First-principles data

With CHGNet 0.3.0 (machine-learned potential), we obtain for MnGaGe (P4/nmm, tetragonal) (remark: doubtful: it relaxed to a cell whose proportions differ from the given one's by over 8%) a cell volume per atom of 15.6 Å³ per atom.
Calculations on the (110) surface of chalcopyrite CuInSe2 (I-42d) (10.2 Å film) with r2SCAN (remark: doubtful: it includes the strain energy of another functional's geometry) yield a surface energy per unit area of 0.41 J m⁻².
Calculations on an antifluorite dilithium selenide(111) slab (film 10.3 angstroms in thickness) with SCAN yield a surface energy per unit area of 0.35 J m⁻².
Calculations on an alpha-aluminium oxide(0001) slab (R3̄c, rhombohedral) (film 6.6 angstroms in thickness) with PW91 yield an electron affinity χ of 2.02 eV. In experiments on Al2O3 (amorphous), the electron affinity is 3 eV.
With rev-vdW-DF2, we obtain for a 2D sheet of Ge₂C₃ (R3m, rhombohedral) (2 monolayers) an avg. NN distance rNN of 1.806 angstrom, an out-of-plane distance between the outermost atoms of 27.69 angstrom and an average spacing between neighboring layers of 15.56 angstrom.
Calculations on a C-on-N substitution (CN) in ScGa₂AlN₄ (P4̄2m, tetragonal) (12.5% C substitution) with PBEsol yield a lattice parameter a of 4.601 angstrom, a unit-cell edge length c of 4.541 angstrom, a doped-site bond distance d_avg, averaged over the 4 nearest neighbours of 2.020 angstrom and a lattice volume change on a per-atom basis of 1.501 %.
Calculations on a vanadium-on-Ti substitution in ordered Hf₀.₅Ti₀.₅O₂ (I4̄m2, tetragonal) (1/5 substitution) with PBE+U yield a M_tot per cell of 1 μ_B and a maximum spin magnetic moment on a single atom of 1.065 μ_B.
Calculations on ordered Ge₀.₅Si₀.₅O₂ (C2, monoclinic) with r2SCAN yield a lattice parameter a of 8.893 angstrom, a lattice parameter b of 5.022 angstrom and a unit-cell edge length c of 8.405 angstrom.
With rev-vdW-DF2, we obtain for a 2D sheet of ordered InTe₀.₅Se₀.₅ (Cm, monoclinic) (1 layer thick) a calculated minimum direct band gap of 1.359 eV.
With PBE, we obtain for an In₂CS(112̄0) slab (R3m, rhombohedral) (film 3.8 angstroms in thickness) a VBM depth below vacuum of 5.18 eV.
With PBEsol, we obtain for a neutral vacant Ge site (VGe) in Mg₂GeSiO₆ (R3, rhombohedral) (supercell of 40 atoms) a calculated maximum bandgap in the neighbourhood of the Fermi energy of 3.837 eV and a calculated ε(lowest unoccupied) − ε(highest occupied) of 0.000 eV.
With PBEsol, we obtain for an Ag₂Cd(010) slab (Immm, orthorhombic) (film 8.3 angstroms in thickness) (remark: doubtful: it includes the strain energy of another functional's geometry) a surface energy per unit area of 1.06 J m⁻².
With PBEsol, we obtain for YPd2Sb2 (P4/nmm) an average DOS within approximately ±0.2 eV of the Fermi level of 0.513 states/eV per atom.
Calculations on the (11-20) surface of Hf4N3 (R3m) (4.8 Å film) with PBE yield an electron work function of 3.49 eV.
Calculations on a RuCu₂Al₆(101̄0) slab (P3̄m1, trigonal) (film 14.1 angstroms in thickness) with RPBE yield an average DOS within approximately ±0.2 eV of the Fermi level of 0.464 states/eV per atom.
With HSE06, we obtain for Ge₂Si (P3m1, trigonal) (remark: doubtful: the k-points may have missed a band edge, or a crossing of bands) a calculated maximum bandgap in the neighbourhood of the Fermi energy of 1.061 eV and a calculated ε(lowest unoccupied) − ε(highest occupied) of 1.061 eV.
With optB86b-vdW, we obtain for SnPbGe2Se2S2 (Pm) (remark: doubtful: it includes the strain energy of another functional's geometry) an enthalpy of mixing ΔH_mix from the Pm end members SnPbGe₂Se₄ and SnPbGe₂S₄ of -10.66 meV/atom.
Calculations on a S-on-As substitution (SAs) (next to 2 Ga and 2 In) in InGa₃PAs₃ (Pm, monoclinic) (1/12 substitution) with PBEsol (remark: doubtful) yield an energy of substitution of 0.04 eV.
With PBEsol, we obtain for In6N5P (P3m1) a lattice parameter a of 3.615 angstrom and a unit-cell edge length c of 17.89 angstrom.
Calculations on Bi₄Se₄IBr₃ (Pm, monoclinic) with MS2 (remark: doubtful: it relaxed to a cell whose proportions differ from the given one's by over 8%) yield a conduction-band effective mass of 0.43 m_0.
Calculations on a 2H-aluminum monophosphide(101̄0) slab (film 10.0 angstroms in thickness) with PBEsol yield a VBM depth below vacuum of 5.71 eV.
With HSE06@PBE, we obtain for a 2D sheet of gallium monotelluride (GaTe) an electron affinity χ of 3.50 eV.
With PBE, we obtain for a m-zirconium oxide(001) slab (film 10.4 angstroms in thickness) a VBM depth below vacuum of 7.02 eV.
Calculations on the (112̄0) surface plane of zinc silicon nitride (ZnSiN₂) (P3m1, trigonal) (film 9.1 angstroms in thickness) with r2SCAN+rVV10 yield a VBM depth below vacuum of 5.23 eV.